Computed values

[SCAN] intermetallic Sc5Pt4Sn (No. 123), +2.4% uniaxial strain along [100], other dimensions held: N(E) within ~0.2 eV of E_F = 0.518 states/eV per atom
[PBEsol] Fe2CoPt3 (Cmmm): N(E) within ~0.4 eV of E_F = 0.922 states/eV per atom, electron spin polarization in an energy window around E_F = -44.78 %, maximum local spin moment = 2.956 μB